DFT results

B5N3PAs (space group Imm2), +3% biaxial strain in the (100) plane | DFT-LDA (remark: doubtful: the gap is so narrow that the bands may be crossed or inverted) | calculated minimum vertical band gap 0.220 eV
HfRh2Cu (space group P4/mmm) | PET-OMat-S (machine-learned potential) | lowest optical-branch frequency at the BZ center (negative for an imaginary mode) 117.0 1/cm